Simulation summary

crystal, space group, case, theory, remark, result
LaHf3Bi5, P-62m, under an applied pressure of 4.5 GPa, PBEsol, -, DOS near E_F (about ±0.2 eV) 0.481 states/eV per atom
W2Mo2Ru3Rh, Pm, -, PBE, -, DOS near E_F (about ±0.2 eV) 0.804 states/eV per atom
PbSi2C2Sn, P3m1, -, PBEsol, -, DOS near E_F (about ±0.2 eV) 0.316 states/eV per atom
RhCo2Pt3, P4/mmm, "ε_[100] = -0.5%, uniaxial", PBE, -, DOS near E_F (about ±0.2 eV) 1.327 states/eV per atom; spin polarization around the Fermi energy -17.50 %; largest local spin magnetic moment μ_spin 1.973 μB; strain energy 0.310 meV/atom; uniaxial stress (tension positive) -1.682 GPa
IrMoO5, Amm2, -0.8% (001) biaxial strain, LAK, -, DOS near E_F (about ±0.2 eV) 0.237 states/eV per atom
WC-type molybdenum mononitride, -, -, PBEsol, -, DOS near E_F (about ±0.2 eV) 0.549 states/eV per atom; average band velocity magnitude at E_F 6.210 10⁵ m/s
Sn3SiGe4, P3m1, "+1.5% biaxial strain in the (0001) plane, other dimensions held", PBE, -, DOS near E_F (about ±0.2 eV) 0.083 states/eV per atom; strain energy 4.538 meV/atom; ⟨σ_∥⟩ (tension positive) 1.789 GPa
Co3Ru2PtSi3, Amm2, -, PBEsol, -, DOS near E_F (about ±0.2 eV) 1.010 states/eV per atom; spin polarization around the Fermi energy -49.14 %; largest local spin magnetic moment μ_spin 1.344 μB
TiSn2Te6, P-3m1, -, optB88-vdW, -, DOS near E_F (about ±0.2 eV) 0.537 states/eV per atom
TaMo3SeTe7, -, 2D sheet, PBE+D3(BJ), -, DOS near E_F (about ±0.2 eV) 0.323 states/eV per atom
Ni2VSi, Pmm2, -, PW91, -, DOS near E_F (about ±0.2 eV) 0.748 states/eV per atom; average band velocity magnitude at E_F 2.598 10⁵ m/s
CaMnN2, P63/mmc, +1.5% (11-20) biaxial strain, PBE, doubtful, DOS near E_F (about ±0.2 eV) 0.104 states/eV per atom; spin polarization around the Fermi energy 28.81 %
TaMoSe2Te2, P3m1, +2.4% (0001) biaxial strain, TPSS, -, DOS near E_F (about ±0.2 eV) 0.520 states/eV per atom
Fe2CoPd, Cmmm, -, TPSS, -, DOS near E_F (about ±0.2 eV) 0.816 states/eV per atom; average band velocity magnitude at E_F 3.166 10⁵ m/s; spin polarization around the Fermi energy -66.45 %; largest local spin magnetic moment μ_spin 2.727 μB
NaZn4Bi2, R-3m, on the lattice of NaAg4Bi2, PBEsol, -, DOS near E_F (about ±0.2 eV) 0.345 states/eV per atom
Fe4STe3, Pmm2, -, PBEsol, -, DOS near E_F (about ±0.2 eV) 0.729 states/eV per atom; spin polarization around the Fermi energy -17.16 %; largest local spin magnetic moment μ_spin 1.993 μB
Ir2PtRuSi4, Pm, -, vdW-DF-C09, -, DOS near E_F (about ±0.2 eV) 0.339 states/eV per atom
MnFe3, P4/mmm, "+2% equibiaxial strain in (110), other strain components zero", PBE, -, DOS near E_F (about ±0.2 eV) 1.132 states/eV per atom; average band velocity magnitude at E_F 2.551 10⁵ m/s; spin polarization around the Fermi energy 51.88 %; largest local spin magnetic moment μ_spin 2.219 μB; strain energy 11.99 meV/atom; ⟨σ_∥⟩ (tension positive) 8.233 GPa
TaWS2Se2, -, 2D sheet, PBE+SOC, -, DOS near E_F (about ±0.2 eV) 0.463 states/eV per atom
SrHfTe6, -, 2D sheet, LDA, -, DOS near E_F (about ±0.2 eV) 0.391 states/eV per atom
SnTiC2, R-3m, -, PBEsol, -, DOS near E_F (about ±0.2 eV) 0.214 states/eV per atom; average band velocity magnitude at E_F 5.132 10⁵ m/s
FeTaS4, P-6m2, +3% (0001) biaxial strain, PBE+D3(BJ), -, DOS near E_F (about ±0.2 eV) 0.678 states/eV per atom; spin polarization around the Fermi energy -21.29 %; largest local spin magnetic moment μ_spin 1.644 μB; strain energy 19.31 meV/atom; ⟨σ_∥⟩ (tension positive) 5.655 GPa
Cu2Cd2N, P4/mmm, -, r2SCAN, -, DOS near E_F (about ±0.2 eV) 0.360 states/eV per atom
elemental silver, I4/mmm, -, PBEsol, -, DOS near E_F (about ±0.2 eV) 0.284 states/eV per atom; average band velocity magnitude at E_F 13.78 10⁵ m/s